Computed values

1. Ca₂Al₃GaTe₈ (C2): r²SCAN ⟨d⟩ from the Ca site to its 4 NNs 3.166 Å